First-principles data

## rearranged amorphous InGaZnO4 with OH, recoil ejection of Zn from the surface, kick along the outward normal to the Zn atom, which has 4 Zn-O bonds to the surface and lies 1.66 Å below the highest atom, 1.16 nm² cell at 0 K
r²SCAN results
remark: a learned potential made the glass
mean length of its Zn-O bonds to the surface (before the kick): 1.97 Å
Bader charge of the kicked Zn (before the kick): 1.31 e
mean Bader charge of the O bonded to it (before the kick): -1.28 e